1. Hf<sub>2</sub>ZrSi<sub>3</sub>N<sub>8</sub> (P1, no. 1), neutral Si-on-Hf antisite defect (site 1 of 2), 28-site supercell: HSE calculated widest gap in the density of states around E<sub>F</sub> 3.561 eV, calculated ε(lowest unoccupied) − ε(highest occupied) 3.561 eV
2. chalcostibite CuSbS<sub>2</sub>(100) surface, film thickness 12.0 Å: GGA-PBE electron affinity χ 4.81 eV [measured: CuSbS2 (Pnma): electron affinity 3.43 eV (XPS)]
3. Sb<sub>2</sub>BiBrI<sub>2</sub> (P2<sub>1</sub>, no. 4): DFT-LDA (remark: doubtful: it includes the strain energy of another functional's geometry) ΔE<sub>f</sub> -0.34 eV atom⁻¹
4. W<sub>3</sub>Mo<sub>4</sub>(001) surface (C2/m, no. 12), film thickness 15.7 Å: PET-MAD-S 1.6 (machine-learned potential) γ<sub>surf</sub> 3.36 J/m²